{"compound": "a-InGaZnO4 at a low density of 5.53 g/cm³", "system": "H atom (neighbours Ga at 1.63 Å (which has 4 O), In at 2.15 Å (5 O); nearest O at 2.49 and 2.53 Å) at an O vacancy holding two H (charge 0; as two H on metals; the missing O was bonded to 2 In, 1 Ga and 1 Zn; nearest metals Ga at 1.7 Å, Zn at 2.1 Å, In at 2.5 Å, In at 2.8 Å and Ga at 2.9 Å)", "method": "LAK on r2SCAN geometries", "remark": "such values missed their lab check, which had only other elements; a learned potential made the glass", "²H QCC (C_Q) [MHz]": 0.077, "EFG asymmetry parameter η": 0.10}